Calculations on RaSrNBr in No. 166 with r2SCAN+rVV10 yield a net magnetic moment of 0.00 μB/atom.

Calculations on Li₉V₅Si₂O₁₆ in No. 2 with r2SCAN+U yield a bulk modulus of 129 GPa.

Calculations on CsGdS4 in P4/nbm with the RPA on the spins' coupling (on r2SCAN+U's orbitals) (remark: too small to rank the orders) yield a lead of parallel spins by the RPA of 0.0 meV per magnetic atom.

Calculations on a (110)-oriented surface of CoF₂ in No. 136 with r²SCAN yield a surface energy of 0.70 J/m2.

Calculations on Er₄AgAl₁₂ in No. 229 with r²SCAN (remark: 4f moments left out) yield a net magnetic moment of 0.00 μB/atom.

With AFQMC on cohesion (with the RPA's size correction), we obtain for Na2LiP in P63/mmc a cohesive energy by AFQMC of 2.39 eV per atom and a share of the cohesive energy that comes from correlation of 44.2 %.

With r2SCAN+U, we obtain for trirutile Ta₂VO₆ a density of 8.09 g/cm³ and an energy above competing phases of -60 meV/atom.

With r²SCAN, we obtain for a (001)-oriented surface of marcasite-type RuP₂ in No. 58 a surface energy of 1.84 J/m2.

Calculations on a (02-21)-oriented surface of Ni₄TiGeO₈ in No. 160 with r²SCAN (remark: may be polar) yield a surface energy of 1.24 J/m2.

With HSE, we obtain for NiInO₃ in No. 62 a calculated least direct gap of 2.11 eV, a density of 7.33 g/cm³ and an energy above competing phases of 144 meV/atom.

With r²SCAN, we obtain for CePd2Sn3 in Pbcm a formation energy of -0.69 eV/atom.

With HSE, we obtain for Sn₂TeSe in No. 166 (remark: without spin-orbit coupling) a calculated band gap of 0.00 eV.

With HSE, we obtain for BaSiO₃ in No. 14 a calculated least direct gap of 6.49 eV.

With r²SCAN, we obtain for B2 CoGa in Pm-3m (no spin) a shear modulus of 95.3 GPa and a Young's modulus of 247 GPa.

Calculations on the (10-1) surface of Hf2NiP in P21/m (no spin) with r²SCAN yield a work function of 4.15 eV.

With GGA-PBEsol, we obtain for Ni₂ZnGe in No. 225 a formation energy of -0.28 eV/atom.